DFT results

In2Al5As4Bi3 [R3m, no. 160] | DFT-PBEsol | Voigt–Reuss–Hill shear modulus 22.72 GPa | VRH Young's modulus 59.48 GPa | elastic stiffness constant C11 85.71 GPa | elastic stiffness constant C12 37.09 GPa | elastic stiffness constant C13 31.27 GPa | elastic stiffness constant C33 96.71 GPa